First-principles data

| Formula | Symmetry | Method | Remark | Energy of mixing from Ca2MgS3 and Ca2MgTe3 in the Immm structure [meV/atom] |
|---|---|---|---|---|
| Ca2MgTeS2 | Immm | r2SCAN meta-GGA | doubtful: the cell and its end members may not have kept one structure | 67.51 |